Simulation summary

Crystal & Symmetry & Theory & Net magnetic moment [μB per atom] \\
\hline
Ti$_2$HfSc$_2$RbN$_6$ & P$\bar{3}$m1 & r²SCAN & 0.00 \\